Simulation summary

| Formula | Space group | System | Theory | Density of states within about 0.4 eV of the Fermi level [states/eV per atom] |
|---|---|---|---|---|
| orthorhombic HfSi8Ti2Zr | Pmm2 | Sc replacing Zr, 1 in 4 | r2SCAN | 0.233 |